## C6H14O [#12]
r2SCAN+rVV10 results
mean atoms-in-molecules (AIM) charge on C: 0.16 e
mean atoms-in-molecules (AIM) charge on H: 0.01 e
mean atoms-in-molecules (AIM) charge on O: -1.12 e

## CuKSnTe3 [#11]
r2SCAN+rVV10 results
mean atoms-in-molecules (AIM) charge on K: 0.80 e
mean atoms-in-molecules (AIM) charge on Cu: 0.19 e
mean atoms-in-molecules (AIM) charge on Sn: 0.91 e
mean atoms-in-molecules (AIM) charge on Te: -0.63 e

## TlSbP2Se6 [P21]
r2SCAN+rVV10 results
mean atoms-in-molecules (AIM) charge on Tl: 0.61 e
mean atoms-in-molecules (AIM) charge on Sb: 1.05 e
mean atoms-in-molecules (AIM) charge on P: 0.41 e
mean atoms-in-molecules (AIM) charge on Se: -0.41 e

## As3Br4PSr8 [#166]
r2SCAN+rVV10 results
mean atoms-in-molecules (AIM) charge on Sr: 1.45 e
mean atoms-in-molecules (AIM) charge on As: -2.01 e
mean atoms-in-molecules (AIM) charge on P: -2.05 e
mean atoms-in-molecules (AIM) charge on Br: -0.89 e

## AlMgSc2 [#225]
r2SCAN results
mean atoms-in-molecules (AIM) charge on Sc: 1.18 e
mean atoms-in-molecules (AIM) charge on Mg: 1.00 e
mean atoms-in-molecules (AIM) charge on Al: -3.36 e

## Ag3F6Ru [#14]
r2SCAN results
mean atoms-in-molecules (AIM) charge on Ag: 0.80 e
mean atoms-in-molecules (AIM) charge on Ru: 1.77 e
mean atoms-in-molecules (AIM) charge on F: -0.70 e

## Cs2Ho2PuSe6 [#12]
r2SCAN+rVV10 results
mean atoms-in-molecules (AIM) charge on Cs: 0.80 e
mean atoms-in-molecules (AIM) charge on Ho: 1.89 e
mean atoms-in-molecules (AIM) charge on Pu: 1.85 e
mean atoms-in-molecules (AIM) charge on Se: -1.21 e

## SrCu2SiP [I4mm]
r2SCAN results
mean atoms-in-molecules (AIM) charge on Sr: 1.37 e
mean atoms-in-molecules (AIM) charge on Cu: -0.04 e
mean atoms-in-molecules (AIM) charge on Si: -0.05 e
mean atoms-in-molecules (AIM) charge on P: -1.24 e